{"compound": "orthorhombic NiAg6Au17", "space_group": "#71", "system": "(101) surface", "method": "the study of adsorption in BEEF-vdW (on RPBE's structures)", "BEEF-vdW ensemble spread in ΔE_ads(COOH) [eV]": 0.20, "BEEF-vdW error estimate for the adsorption energy of COOH relative to that of HCOO [eV]": 0.10}
{"compound": "CoAu3Sb8", "space_group": "R-3", "system": "(10-11) surface, slab: large", "method": "the study of adsorption in BEEF-vdW (on RPBE's structures)", "BEEF-vdW ensemble spread in ΔE_ads(COOH) [eV]": 0.22, "BEEF-vdW ensemble spread in ΔE_ads(HCOO) [eV]": 0.24, "BEEF-vdW error estimate for the adsorption energy of COOH relative to that of HCOO [eV]": 0.13}